formula; symmetry; case; functional; ΔEf [eV]
GaAl3As4; Cm; neutral Al-on-As antisite (site 1 of 8), 32-atom cell, from the pure elements; PET-OMat-S (machine-learned potential); 3.3